Computed values

Formula & Space group & Theory & Mean atomic volume [Å³ per atom] \\
\hline
K$_{3}$Tl(SeO$_{4}$)$_{2}$ & No. 164 & r²SCAN & 18.3 \\
Tl$_{4}$Mn$_{3}$Cl$_{10}$ & No. 139 & r2SCAN+U+rVV10 & 26.0 \\
LaHf$_{2}$Ir$_{2}$ & No. 139 & r²SCAN & 22.4 \\
Mg$_{2}$CdZnSe$_{4}$ & No. 121 & r2SCAN+rVV10 & 25.6 \\
Lu$_{2}$CBr$_{2}$ & No. 164 & r2SCAN+rVV10 & 22.0 \\
La$_{3}$Pd$_{4}$Ga$_{2}$ & No. 12 & r²SCAN & 22.2 \\
MgGa$_{2}$As$_{2}$ & No. 166 & r²SCAN & 21.2 \\
Pt$_{4}$Cu$_{3}$B$_{3}$ & No. 220 & r²SCAN & 11.8 \\
Cs$_{3}$Ag$_{2}$InF$_{9}$ & No. 164 & r²SCAN & 18.1 \\
PaTe3 & P21/m & r2SCAN+rVV10 & 32.5 \\
RbTlInCl$_{6}$ & No. 149 & r2SCAN+rVV10 & 32.3 \\
TlAcUO6 & P-31c & r²SCAN & 16.8 \\
Nb$_{2}$Co$_{3}$Si & No. 194 & r²SCAN & 12.6 \\
Ba$_{5}$PtSb$_{2}$ & No. 62 & r2SCAN+rVV10 & 38.8 \\
Y2CuAuAl6 & P4mm & r²SCAN & 18.8 \\
C$_{12}$H$_{8}$Cl$_{2}$MnN$_{4}$ & No. 14 & r2SCAN+rVV10 & 11.5 \\
Tl3Sc2SbS6 & C2/m & r²SCAN & 24.2 \\
MnAmTeO$_{6}$ & No. 15 & r2SCAN+U & 13.2 \\
NaZr$_{2}$V$_{3}$O$_{12}$ & No. 167 & r²SCAN & 16.2 \\
Rb$_{3}$TlTh$_{2}$Se$_{6}$ & No. 12 & r2SCAN+rVV10 & 33.8 \\
Li2SrZnF6 & R3 & r²SCAN & 11.3 \\
MgHF$_{3}$ & No. 11 & r2SCAN+rVV10 & 10.1 \\
W$_{2}$Ni$_{3}$Ir$_{4}$ & No. 12 & r²SCAN & 13.3 \\
Ni$_{5}$Te & No. 189 & r²SCAN & 11.9 \\